free pair of neutral neon and platinum atoms, unrestricted formalism, lowest electronic state obtained / scalar-relativistic LDA (remark: unlike r2SCAN's) / net number of unpaired spins (2 Å apart): 0.00
free pair of neutral calcium and molybdenum atoms, unrestricted formalism, lowest electronic state obtained / scalar-relativistic r2SCAN (remark: spin-contaminated, so the true ground state's may differ) / net number of unpaired spins (0.25 Å apart): 2 / net number of unpaired spins (1.3 Å apart): 0.00 / net number of unpaired spins (1.4 Å apart): 0.00 / net number of unpaired spins (1.5 Å apart): 0.00 / net number of unpaired spins (1.6 Å apart): 0.00 / net number of unpaired spins (1.8 Å apart): 0.00
free pair of neutral zirconium and niobium atoms, unrestricted formalism, lowest electronic state obtained / scalar-relativistic ωB97M-V (remark: unlike r2SCAN's) / net number of unpaired spins (0.35 Å apart): 3 / net number of unpaired spins (1.8 Å apart): 3
free pair of neutral sodium and iodine atoms, unrestricted formalism, lowest electronic state obtained / scalar-relativistic r2SCAN / net number of unpaired spins (1.1 Å apart): 0.00 / net number of unpaired spins (1.2 Å apart): 0.00 / net number of unpaired spins (1.3 Å apart): 0.00 / net number of unpaired spins (1.4 Å apart): 0.00 / net number of unpaired spins (1.5 Å apart): 0.00 / net number of unpaired spins (1.6 Å apart): 0.00
free pair of neutral aluminum and rubidium atoms, unrestricted formalism, lowest electronic state obtained / scalar-relativistic r2SCAN / net number of unpaired spins (0.2 Å apart): 0.00 / net number of unpaired spins (0.25 Å apart): 2 / net number of unpaired spins (0.3 Å apart): 4 / net number of unpaired spins (0.35 Å apart): 4 / net number of unpaired spins (0.4 Å apart): 2 / net number of unpaired spins (0.45 Å apart): 0.00
free pair of neutral sodium and copper atoms, unrestricted formalism, lowest electronic state obtained / scalar-relativistic r2SCAN / net number of unpaired spins (2.2 Å apart): 0.00
free pair of neutral titanium and krypton atoms, unrestricted formalism, lowest electronic state obtained / scalar-relativistic CCSD(T) (remark: unlike r2SCAN's) / net number of unpaired spins (1.2 Å apart): 2 / net number of unpaired spins (1.3 Å apart): 2 / net number of unpaired spins (1.4 Å apart): 2 / net number of unpaired spins (2 Å apart): 2 / net number of unpaired spins (2.2 Å apart): 2 / net number of unpaired spins (2.4 Å apart): 2
free pair of neutral arsenic and cadmium atoms, unrestricted formalism, lowest electronic state obtained / scalar-relativistic r2SCAN / net number of unpaired spins (0.8 Å apart): 1 / net number of unpaired spins (0.9 Å apart): 1 / net number of unpaired spins (1 Å apart): 1 / net number of unpaired spins (1.1 Å apart): 1 / net number of unpaired spins (1.2 Å apart): 1 / net number of unpaired spins (1.3 Å apart): 1
free pair of neutral helium and beryllium atoms, unrestricted formalism, lowest electronic state obtained / scalar-relativistic ωB97M-V (remark: unlike r2SCAN's) / net number of unpaired spins (0.125 Å apart): 0.00 / net number of unpaired spins (0.6 Å apart): 0.00 / net number of unpaired spins (0.7 Å apart): 0.00 / net number of unpaired spins (0.8 Å apart): 0.00 / net number of unpaired spins (0.9 Å apart): 0.00
free pair of neutral ruthenium and lead atoms, unrestricted formalism, lowest electronic state obtained / scalar-relativistic LDA (remark: unlike r2SCAN's) / net number of unpaired spins (0.5 Å apart): 2 / net number of unpaired spins (1 Å apart): 0.00 / net number of unpaired spins (1.2 Å apart): 0.00
free pair of neutral copper and lead atoms, unrestricted formalism, lowest electronic state obtained / scalar-relativistic r2SCAN (remark: spin-contaminated, so the true ground state's may differ) / net number of unpaired spins (0.35 Å apart): 3
free pair of neutral oxygen and sulfur atoms, unrestricted formalism, lowest electronic state obtained / scalar-relativistic Hartree-Fock (remark: unlike r2SCAN's) / net number of unpaired spins (0.125 Å apart): 2 / net number of unpaired spins (0.15 Å apart): 2
an isolated pair of neutral H and K atoms, lowest electronic state found, spin-unrestricted / scalar-relativistic Hartree-Fock (remark: unlike r2SCAN's) / net number of unpaired spins (0.2 Å apart): 0.00 / net number of unpaired spins (0.9 Å apart): 2
free pair of neutral chromium and gallium atoms, unrestricted formalism, lowest electronic state obtained / scalar-relativistic r2SCAN / net number of unpaired spins (0.25 Å apart): 1 / net number of unpaired spins (0.3 Å apart): 1 / net number of unpaired spins (0.35 Å apart): 1 / net number of unpaired spins (0.4 Å apart): 1 / net number of unpaired spins (0.45 Å apart): 1 / net number of unpaired spins (0.5 Å apart): 1
free pair of neutral magnesium and calcium atoms, unrestricted formalism, lowest electronic state obtained / scalar-relativistic Hartree-Fock (remark: unlike r2SCAN's) / net number of unpaired spins (2 Å apart): 0.00 / net number of unpaired spins (2.4 Å apart): 0.00 / net number of unpaired spins (2.6 Å apart): 0.00 / net number of unpaired spins (2.8 Å apart): 0.00
free pair of neutral rubidium and rhodium atoms, unrestricted formalism, lowest electronic state obtained / scalar-relativistic r2SCAN (remark: spin-contaminated, so the true ground state's may differ) / net number of unpaired spins (0.4 Å apart): 0.00 / net number of unpaired spins (0.6 Å apart): 0.00 / net number of unpaired spins (2.2 Å apart): 0.00